DFT results

IrRhY2Si4 (space group Amm2) by DFT (r2SCAN) => second-order elastic constant C11 188 GPa, second-order elastic constant C12 97.1 GPa, second-order elastic constant C13 137 GPa, second-order elastic constant C22 176 GPa, second-order elastic constant C23 95.8 GPa, second-order elastic constant C33 231 GPa